Computed values

Q: What does r2SCAN on r2SCAN+rVV10 geometries give for a Cl atom (bonded to Zr; one of 3 alike) of intact adsorbed ZrCl4 on amorphous Al₂O₃ with a surface OH density of 7.2 nm⁻² (coverage = 0.90/nm2) (remark: one small patch, and a learned potential made the glass; the surface is metastable, as it has a lower form; a bond of the surface opens)?
A: The ground-state QTAIM charge of Cl is -0.60 e, the Bader charge of Cl with the core hole (hole charge included) is 0.08 e, the screening electrons gained by the adsorbate with the core hole (Bader count, which overstates charge transfer) is 0.19 and the initial-state Cl 2p3/2 CLS range over like atoms (max − min) is 0.50 eV.

Q: What does r2SCAN on r2SCAN+rVV10 geometries give for a Cl atom (bonded to Al, and to Hf of the surface) of intact adsorbed AlMe2Cl on hydroxylated monoclinic HfO2(-111), with 2.3 terminal OH and 2.3 bridging OH per nm² (coverage 0.76 per nm²)?
A: The ground-state QTAIM charge of Cl is -0.79 e, the Bader charge of Cl with the core hole (hole charge included) is -0.02 e and the screening electrons gained by the adsorbate with the core hole (Bader count, which overstates charge transfer) is 0.16.

Task: estimate the r2SCAN on r2SCAN+rVV10 geometries result for a surface Cl atom (bonded to Hf of the adsorbate; 0.9 Å below the adsorbate-free surface's top heavy atom) beside reacted Hf(OMe)4 (turned into C4H12Cl2HfO4 (with Cl2 from the slab, on Si)) on chlorine-passivated Si(100)-2×1 surface with a single Cl on every dimer atom (coverage = 0.85/nm2) (remark: other products may be lower).
Answer: ground-state QTAIM charge of Cl -0.70 e and Bader charge of Cl with the core hole (hole charge included) -0.03 e

Task: estimate the r2SCAN on r2SCAN+rVV10 geometries result for a Cl atom (bonded to 3 Mo of the surface) of reacted ClF3 (split into Cl (on Mo) and 3 × F (on Mo)) on adsorbate-free Mo (110) facet (coverage = 0.89/nm2) (remark: other products may be lower).
Answer: ground-state QTAIM charge of Cl -0.64 e, Bader charge of Cl with the core hole (hole charge included) -0.12 e and screening electrons gained by the adsorbate with the core hole (Bader count, which overstates charge transfer) 0.49

Q: What does r2SCAN on r2SCAN+rVV10 geometries give for a Cl atom (in Cl5Si2; bonded to Si, and to Cu of the surface) of reacted Si2Cl6 (split into Cl5Si2 (on Cu) and Cl (on Cu)) on adsorbate-free Cu (111) facet (coverage = 1.14/nm2) (remark: other products may be lower)?
A: The ground-state QTAIM charge of Cl is -0.73 e, the Bader charge of Cl with the core hole (hole charge included) is -0.07 e and the screening electrons gained by the adsorbate with the core hole (Bader count, which overstates charge transfer) is 0.54.

Q: What does r2SCAN on r2SCAN+rVV10 geometries give for a Cl atom (bonded to O of the surface) of reacted Cl2 (split into Cl (on O) and Cl (on Zr)) on bare monoclinic ZrO2(-111) (coverage 0.75 per nm²) (remark: other products may be lower; less sure, as electrons probably drifted into a level that the hole pulls down)?
A: The Bader charge of Cl with the core hole (hole charge included) is 0.56 e and the screening electrons gained by the adsorbate with the core hole (Bader count, which overstates charge transfer) is 0.60.

Task: estimate the r2SCAN on r2SCAN+rVV10 geometries result for a Cl atom (bonded to Mo) of intact adsorbed MoCl5 on adsorbate-free W (110) facet (coverage = 0.88/nm2) (remark: may be in another magnetic state; at best metastable, as a reacted form is lower; a charge-transfer final state, so the main line may lie higher).
Answer: Bader charge of Cl with the core hole (hole charge included) 0.01 e and screening electrons gained by the adsorbate with the core hole (Bader count, which overstates charge transfer) 0.86

Task: estimate the r2SCAN on r2SCAN+rVV10 geometries result for a Cl atom (bonded to Nb; Cl-Nb 2.26 Å) of intact adsorbed NbCl5 on amorphous SiO₂ with a surface OH density of 4.1 nm⁻² (coverage = 0.69/nm2) (remark: one small patch, and a learned potential made the glass; the surface is metastable, as it has a lower form).
Answer: ground-state QTAIM charge of Cl -0.45 e, Bader charge of Cl with the core hole (hole charge included) 0.13 e and screening electrons gained by the adsorbate with the core hole (Bader count, which overstates charge transfer) 0.11

Q: What does r2SCAN on r2SCAN+rVV10 geometries give for a Cl atom (in ClH2Si; bonded to Si, and to Si of the surface) of reacted SiH2Cl2 (split into ClH2Si (on N and Si) and Cl (on Si)) on bare (0001)-oriented β-Si₃N₄ surface (coverage = 0.67/nm2) (remark: the surface is metastable, as it has a lower form; other products may be lower)?
A: The ground-state QTAIM charge of Cl is -0.76 e, the Bader charge of Cl with the core hole (hole charge included) is -0.05 e and the screening electrons gained by the adsorbate with the core hole (Bader count, which overstates charge transfer) is 0.24.

Task: estimate the r2SCAN on r2SCAN+rVV10 geometries result for a Cl atom (bonded to Hf; accepting an H bond from O; Cl-Hf 2.43 Å) of intact adsorbed HfCl4 on amorphous InGaZnO₄ with a surface OH density of 6.9 nm⁻² (coverage = 0.86/nm2) (remark: one small patch, and a learned potential made the glass; the surface is metastable, as it has a lower form; a bond of the surface opens).
Answer: ground-state QTAIM charge of Cl -0.68 e, Bader charge of Cl with the core hole (hole charge included) 0.06 e and screening electrons gained by the adsorbate with the core hole (Bader count, which overstates charge transfer) 0.21

Task: estimate the r2SCAN on r2SCAN+rVV10 geometries result for a Cl atom (in ClP; bonded to P) of reacted PCl3 (split into ClP (on Ir) and 2 × Cl (on Ir)) on adsorbate-free Ir (111) facet (coverage = 0.98/nm2) (remark: other products may be lower).
Answer: ground-state QTAIM charge of Cl -0.52 e, Bader charge of Cl with the core hole (hole charge included) 0.02 e and screening electrons gained by the adsorbate with the core hole (Bader count, which overstates charge transfer) 0.86

Q: What does r2SCAN on r2SCAN+rVV10 geometries give for a Cl atom (bonded to 3 Pt of the surface) of the adsorbed product of the step HfCl4 → HfCl3* + Cl* on adsorbate-free Pt (111) facet (coverage = 0.94/nm2) (remark: the program warned about the relaxation's electronic state; the product may have lower forms)?
A: The ground-state QTAIM charge of Cl is -0.29 e, the Bader charge of Cl with the core hole (hole charge included) is 0.04 e and the screening electrons gained by the adsorbate with the core hole (Bader count, which overstates charge transfer) is 0.70.

Task: estimate the r2SCAN on r2SCAN+rVV10 geometries result for a Cl atom (bonded to Si of the surface) of reacted BCl3 (split into BCl2 (on Ni and Si) and Cl (on Si)) on pristine NiSi(010) in the Pnma setting with b as the smallest lattice parameter (coverage = 0.89/nm2) (remark: the thin slab distorts; the surface is metastable, as it has a lower form; other products may be lower).
Answer: ground-state QTAIM charge of Cl -0.75 e, Bader charge of Cl with the core hole (hole charge included) -0.08 e and screening electrons gained by the adsorbate with the core hole (Bader count, which overstates charge transfer) 0.43

Task: estimate the r2SCAN on r2SCAN+rVV10 geometries result for a Cl atom (bonded to In, and to Al of the surface; one of 2 alike) of intact adsorbed InCl3 on bare, unpassivated (110) NiAl (coverage = 1.08/nm2).
Answer: ground-state QTAIM charge of Cl -0.74 e, Bader charge of Cl with the core hole (hole charge included) -0.08 e and screening electrons gained by the adsorbate with the core hole (Bader count, which overstates charge transfer) 0.50

Q: What does r2SCAN on r2SCAN+rVV10 geometries give for a Cl atom (bonded to Si, and to Ru of the surface) of intact adsorbed SiH3Cl on Ru(0001) slab with an ordered (2×2) overlayer of O adatoms in threefold hcp positions (¼ monolayer) (coverage = 0.99/nm2) (remark: at best metastable, as a reacted form is lower)?
A: The ground-state QTAIM charge of Cl is -0.71 e, the Bader charge of Cl with the core hole (hole charge included) is -0.10 e and the screening electrons gained by the adsorbate with the core hole (Bader count, which overstates charge transfer) is 0.39.

Q: What does r2SCAN on r2SCAN+rVV10 geometries give for a Cl atom (bonded to Mo, and to Ti of the surface; one of 2 alike) of intact adsorbed MoO2Cl2 on bare C54-phase TiSi₂(001) (coverage = 0.64/nm2) (remark: the thin slab distorts; the surface is metastable, as it has a lower form; partly dissociated, with a bond stretched by over 18%; at best metastable, as a reacted form is lower)?
A: The ground-state QTAIM charge of Cl is -0.67 e, the Bader charge of Cl with the core hole (hole charge included) is -0.05 e, the screening electrons gained by the adsorbate with the core hole (Bader count, which overstates charge transfer) is 0.53 and the initial-state Cl 2p3/2 CLS range over like atoms (max − min) is 0.25 eV.

Task: estimate the r2SCAN on r2SCAN+rVV10 geometries result for a Cl atom (bonded to Ti of the surface; accepting an H bond from O; one of 2 alike) of reacted Cl2 (split into 2 × Cl (on Ti)) on TiN(111) with a complete O monolayer at the would-be N positions and 1/3 ML of H bound to O (coverage = 1.08/nm2) (remark: an idealized termination; other products may be lower).
Answer: ground-state QTAIM charge of Cl -0.61 e, Bader charge of Cl with the core hole (hole charge included) 0.03 e, screening electrons gained by the adsorbate with the core hole (Bader count, which overstates charge transfer) 0.43 and initial-state Cl 2p3/2 CLS range over like atoms (max − min) 0.20 eV

Task: estimate the r2SCAN on r2SCAN+rVV10 geometries result for a Cl atom (in Cl4W; bonded to W, and to 2 Ru of the surface) of reacted WCl6 (split into Cl4W (on Al and Ru) and 2 × Cl (on Al and Ru)) on bare RuAl(110) (coverage 1.00 per nm²) (remark: other products may be lower).
Answer: ground-state QTAIM charge of Cl -0.53 e, Bader charge of Cl with the core hole (hole charge included) -0.04 e and screening electrons gained by the adsorbate with the core hole (Bader count, which overstates charge transfer) 0.70

Q: What does r2SCAN on r2SCAN+rVV10 geometries give for a Cl atom (in BCl; bonded to B) of reacted BCl3 (split into BCl (on Co) and 2 × Cl (on Co)) on bare Co(0001) (coverage 1.19 per nm²) (remark: other products may be lower)?
A: The ground-state QTAIM charge of Cl is -0.70 e, the Bader charge of Cl with the core hole (hole charge included) is -0.07 e and the screening electrons gained by the adsorbate with the core hole (Bader count, which overstates charge transfer) is 0.83.

Task: estimate the r2SCAN result for a Cl-on-Se substitution neighboring a N-on-Se substitution in 2H-WSe₂ (P6₃/mmc, hexagonal) (2H polytype, at the measured lattice, charge 0, atom: Cl with 3 W at 2.54 to 2.55 Å, 1 N at 2.76 Å and 6 Se at 3.27 to 3.28 Å, part of the defect).
Answer: Cl Bader charge q (ground state) -0.55 e

Q: What does RPBE give for Cl migration by the interstitial mechanism in Ni (Fm-3m) (ferromagnetic, at the highest saddle for diffusion in three dimensions, Cl next to 4 Ni)?
A: The partial charge on chlorine from Bader analysis is -0.54 e, the volume of the Cl atom's Bader basin is 12.5 Å³, the magnetic moment on the Cl atom is 0.06 μB and the total magnetic moment difference M_defect − M_perfect is -1.7 μB.

Q: What does r2SCAN give for the V_Al–Cl complex in ScAl (Pm-3m, cubic) (1 Al and 4 Sc around the chlorine atom)?
A: The partial charge on chlorine from Bader analysis is -1.15 e and the volume of the Cl atom's Bader basin is 20.8 Å³.

Task: estimate the r2SCAN on r2SCAN+rVV10 geometries result for a Cl atom (in Cl2Si; bonded to Si, and to Rh of the surface; one of 2 alike) of reacted Si2Cl6 (split into 2 × Cl2Si (on Rh) and 2 × Cl (on Rh)) on adsorbate-free Rh (111) facet (coverage = 1.01/nm2) (remark: other products may be lower).
Answer: ground-state QTAIM charge of Cl -0.66 e, Bader charge of Cl with the core hole (hole charge included) -0.07 e, screening electrons gained by the adsorbate with the core hole (Bader count, which overstates charge transfer) 0.84 and initial-state Cl 2p3/2 CLS range over like atoms (max − min) 0.08 eV

Task: estimate the r2SCAN on r2SCAN+rVV10 geometries result for a Cl atom (bonded to Ga) of gaseous gallium monochloride (GaCl) (isolated molecule).
Answer: ground-state QTAIM charge of Cl -0.63 e and Bader charge of Cl with the core hole (hole charge included) 0.10 e

Task: estimate the r2SCAN on r2SCAN+rVV10 geometries result for a Cl atom (bonded to Ta, and to Si of the surface; one of 2 alike) of intact adsorbed TaCl5 on bare CoSi₂(111) slab whose topmost trilayer is Si–Co–Si (coverage = 0.91/nm2) (remark: at best metastable, as a reacted form is lower).
Answer: ground-state QTAIM charge of Cl -0.69 e, Bader charge of Cl with the core hole (hole charge included) -0.09 e and screening electrons gained by the adsorbate with the core hole (Bader count, which overstates charge transfer) 0.53